Calculations on a Na_Ca center in KCaCl₃ (potassium calcium chloride) (#63) (1 in 6) with DFT (PBEsol) yield a substitution energy of 4.86 eV.

With optB88-vdW, we obtain for a Cl_S center in ordered Mg₀.₅Cd₀.₅S₀.₂₅Te₀.₇₅ (#6) (1 in 4) (remark: doubtful: it includes the strain energy of another functional's geometry) a substitution energy of 0.88 eV.

With MACE-MPA-0 (machine-learned potential), we obtain for a P_Se center (site 1 of 3) in Zn₇S₄Se₃ (#160) (1 in 9) a substitution energy of 1.31 eV.

Calculations on Ga substituting for B in Sc2Rh5ZnB2 (P4/mbm) (1 in 8) with SOGGA11 (remark: doubtful: it includes the strain energy of another functional's geometry) yield a substitution energy of 1.11 eV.

With SevenNet-0 (machine-learned potential), we obtain for a Sn_Ga center in CaRh₂GaSi (#107) (1 in 5) a substitution energy of 0.16 eV.

With GAM, we obtain for a Br_O center in CuO (cupric oxide) (#131) (1 in 16) (remark: doubtful: a missing or small moment may come from starting with too little spin, or none) a substitution energy of 1.93 eV.

With hybrid DFT (HSE06), we obtain for an As_Se center (site 1 of 6) in ordered Cd₀.₅Zn₀.₅Se₀.₇₅Te₀.₂₅ (#8) (1 in 12) (remark: doubtful: it includes the strain energy of another functional's geometry) a substitution energy of 2.30 eV.

With hybrid DFT (HSE06), we obtain for Ni substituting for Fe in Y2FeZnC (P4/mmm) (1 in 6) a substitution energy of -1.50 eV.

With PET-MAD-S 1.6 (machine-learned potential), we obtain for Zn substituting for Al (site 2 of 4) in Hf3NbAl8 (Cm) (1 in 24) a substitution energy of 0.06 eV.

Calculations on a Ga_Si center (6-fold site) in benitoite-type BaSi₄O₉ (1 in 8) with MACE-MPA-0+D3(BJ) (machine-learned potential) yield a substitution energy of 3.78 eV.

Calculations on a P_C center (site 2 of 3) in Hf₄Zr₃C₃N₄ (#8) (1 in 9) with r2SCAN+SOC (remark: doubtful: it includes the strain energy of another functional's geometry) yield a substitution energy of 1.38 eV.

Calculations on a Si_C center in Hf₂ZnC (#194) (1 in 8) with hybrid DFT (HSE06) (remark: doubtful: it includes the strain energy of another functional's geometry) yield a substitution energy of 3.22 eV.

With DFT (LDA), we obtain for a Si_In center in Sc₄InC₂S (#187) (1 in 4) (remark: doubtful: it includes the strain energy of another functional's geometry) a substitution energy of 0.34 eV.

With DFT (PBEsol), we obtain for Sn substituting for Cd in Ba2Cd (I4/mmm) (1 in 9) a substitution energy of -0.96 eV.

With DFT (r2SCAN), we obtain for a Ca_Na center in CsNa₂H₃ (#71) (1 in 18) a substitution energy of 0.60 eV.

Calculations on an Al_Fe center (site 1 of 2) in alpha-iron(II) molybdate (1 in 4) with DFT (PBEsol) yield a substitution energy of -3.98 eV.